Computed values

HSE06-D3(BJ)//r²SCAN+rVV10 predicts that the reaction GaCl3 → GaCl2* + Cl* at a full inhibitor layer of aniline (bound by aniline + OH* → C6H6N* + H2O; 4.2 per nm²) on amorphous HfO2 with 6.7 OH per nm² (1.19 nm² cell) (remark: not checked against measurements; one patch of a glass that a learned potential made) has a reaction energy (from the separated reactants to the adsorbed products) of -0.32 eV. transition-state theory on optB88-vdW//r²SCAN+rVV10 predicts that the reaction RuO4 → RuO3* + O* at a full inhibitor layer of 2,2,6,6-tetramethyl-3,5-heptanedione (enol) (bound by Hthd → C11H19O2* + ½ H2; 1.7 per nm²) on TiN (100), bare (1.78 nm² supercell, gas pressure 10 Pa) (remark: not checked against measurements; from a constrained structure, not a true saddle; its electronic state is in doubt; no saddle was found; other bonds change too; with estimated vibrations) has a log10 of the net rate per site in s⁻¹, ignoring competing reactions (150 °C) of 4.3, a log10 of the net rate per site in s⁻¹, ignoring competing reactions (250 °C) of 4.3 and a log10 of the net rate per site in s⁻¹, ignoring competing reactions (350 °C) of 4.2.